PdAuIn2 (P-3m1), (0001) plane strained biaxially by +3%, remaining dimensions unchanged
functional: DFT-LDA
density of states within about 0.2 eV of the Fermi level: 0.429 states/eV per atom
mean Fermi velocity: 8.988 10⁵ m/s
energy relative to the unstrained cell: 25.00 meV/atom
mean in-plane stress, positive in tension: 5.994 GPa